V2CoC (space group R3m); DFT (LDA); net magnetization 0.08 Bohr magnetons per atom
ZrMoSi6 (space group P4/mmm), cell parameters taken from ZrMoAl6; DFT (LDA); net magnetization 0.00 Bohr magnetons per atom